In2Se (P63/mmc), Pb substituting for In, 1 in 16 by DFT-r2SCAN → a-axis lattice constant 4.037 Å, c lattice constant 11.71 Å, average of the 7 shortest interatomic distances from the doping site 3.265 Å, relative variation of the volume per atom -2.014 %
Cd₂HgSeTe₂ (C2), neutral Hg-site vacancy (V_Hg), supercell size: 24 atoms, reference: pure elements by DFT-r2SCAN → formation energy E_f 1.96 eV